DFT results

At the r²SCAN+rVV10 level, Sr2ZnSbP in P21/m shows an avg. Bader vol. (Sr) of 21.1 Å3, an avg. Bader vol. (Zn) of 20.6 Å3, an avg. Bader vol. (Sb) of 50.0 Å3 and an avg. Bader vol. (P) of 35.6 Å3. According to r²SCAN, K4O(NO2)2 in #68 has an avg. Bader vol. (K) of 21.0 Å3, an avg. Bader vol. (N) of 12.6 Å3 and an avg. Bader vol. (O) of 18.5 Å3.